First-principles data

amorphous SiO2 with 4.1 OH per nm², MoO2Cl2 adsorbed on a full inhibitor layer of HCOOH (bound by HCOOH + OH* → CHO2* + H2O; 4.1 per nm²), 1.45 nm² cell, gas at 10 Pa by transition-state theory on r2SCAN+rVV10 (remark: not checked against measurements; one patch of a glass that a learned potential made; the slab has a lower form; with estimated vibrations) => log10 of the equilibrium fractional coverage by the intact molecule, ignoring reactions (400 °C) -6.2
hydroxyl-covered monoclinic HfO₂(1̄11) with OH densities of 2.3 nm⁻² (terminal) and 2.3 nm⁻² (bridging), N atom (in C6H17HfN2O; bonded to 2 C and Hf) of the adsorbed product of the step O-Hf(NEtMe)3* + H2O → O-Hf(NEtMe)2(OH)* + HNEtMe (earlier: Hf(NEtMe)4 binds at O-H and loses NEtMe as HNEtMe), surface concentration Γ = 0.76 nm⁻² by r2SCAN+rVV10 (remark: the product may have lower forms) => shortest bond length N-C 1.45 Å, longest bond length N-C 1.46 Å, bond length N-Hf 2.05 Å, height above the adsorbate-free surface's top heavy atom 2.8 Å
low-density amorphous InGaZnO₄ (5.24 g/cm³), H atom (neighbours Zn at 1.69 Å (which has 4 O), In at 2.18 Å (5 O); nearest O at 2.27 and 2.44 Å) with the most spin in its sphere at interstitial H (charge 0; as H on metal; nearest metals Zn at 1.7 Å, In at 2.2 Å, Zn at 2.5 Å, Ga at 2.8 Å and In at 3.1 Å) by DFT-r2SCAN (remark: a learned potential made the glass; the structure isn't a minimum in HSE06; this form is never the stable one in HSE06) => isotropic ¹H hyperfine coupling 713 MHz, principal ¹H hyperfine value (smallest in size) 710 MHz, principal ¹H hyperfine value (middle in size) 714 MHz, principal ¹H hyperfine value (largest in size) 717 MHz
amorphous indium gallium zinc oxide with an atomic ratio of In:Ga:Zn = 3:2:1, O atom (bonded to 2 In and 2 Ga at 1.89 to 2.37 Å), defect-free quenched configuration #1 by DFT-r2SCAN (remark: such values missed their lab check; a learned potential made the glass) => quadrupole coupling C_Q of ¹⁷O 3.11 MHz, field-gradient asymmetry η 0.88
the Ru vacancy on hcp Ru(10-10), ideal cut, lowest-energy termination by DFT-PBEsol (remark: the same calculation in r2SCAN missed its lab check on pure metals' adatoms) => migration barrier (along [010]) 1.53 eV, activation energy of diffusion, formation plus migration (along [010]) 2.68 eV, migration barrier (across [010]) 1.53 eV, activation energy of diffusion, formation plus migration (across [010]) 2.68 eV
(001) face of silicon (2×1 structure, rest of the surface covered with H), band of the symmetric C-H stretch of CH3 bonded to Si (one mode per cell) at the reacting site after the step SiH3CH3(g) → SiH2CH3* + H* (at the two atoms of one dimer (bare Ge and bare Ge)), in-plane cell area of 2.4 nm² by r2SCAN+rVV10 (remark: not checked against measurements; this method's intensities are noisy on Si and Ge, and weak ones by twofold or more; the product may have lower forms) => infrared intensity (per cell, field normal to the surface) 0.2 km/mol
4H-SiC(0001), with one OH on each top Si atom, F atom (bonded to B; accepting an H bond from O; one of 2 alike) of intact adsorbed BF3, coverage 1.02 per nm² by HSE06 ΔSCF on r2SCAN+rVV10 geometries (remark: its lab check passed, but had no case like this; an idealized termination) => core-level F 1s binding energy (from the vacuum level of the adsorbate-free surface, calibrated to one measured line) 691.11 eV
hydroxylated α-Al₂O₃(0001) with 15.3 × 10¹⁴ bridging OH cm⁻² and 4.4 × 10¹⁴ adsorbed HF cm⁻², surface area of 1.37 nm² per cell by r2SCAN+rVV10 (remark: a rebuilt layer, which a real surface needn't reach; from a provisional projection) => mean ICOHP of the intact back bonds to O before the modification (surface Al bonded to 1 F of the added atoms) -4.79 eV, mean ICOHP of the intact back bonds to O after the modification (surface Al bonded to 1 F of the added atoms) -4.89 eV
β-Si₃N₄(0001) slab carrying 6.0 OH and 6.0 NH surface groups per nm², bis(dimethylamino)dimethylsilane adsorbed, A = 1.50 nm² per cell by transition-state theory on rev-vdW-DF2//r2SCAN+rVV10 (remark: not checked against measurements; the slab has a lower form) => Arrhenius activation energy of molecular desorption (250 °C) 0.84 eV, log10 of the rate constant of molecular desorption in s⁻¹ (150 °C) 8.2, log10 of the rate constant of molecular desorption in s⁻¹ (250 °C) 10.1, log10 of the rate constant of molecular desorption in s⁻¹ (350 °C) 11.4, log10 of the rate constant of molecular desorption in s⁻¹ (450 °C) 12.3